{"compound": "non-crystalline SiO2 with 4.1 surface OH groups per square nanometer", "system": "reaction C2H5O* + H2 → EtOH + H* at a full inhibitor layer of ethanol (bound by EtOH + OH* → C2H5O* + H2O; 3.4 per nm²), A = 1.45 nm², P = 10 Pa", "method": "transition-state theory on HSE06-D3(BJ)//r²SCAN+rVV10", "remark": "r2SCAN+rVV10 missed its lab check on layers' densities and losses; one patch of a glass that a learned potential made; the saddle covers only part of the step; the slab has a lower form", "Arrhenius activation energy Ea with the adsorbed state as initial state, T = 250 °C [eV]": 2.23, "lg(k/s⁻¹) for the reaction starting from the adsorbed state, 250 °C": -11.4, "log kb (base 10, backward reaction, s⁻¹) at 250 °C": -0.2, "log10 of the reaction probability at 250 °C": -23.4}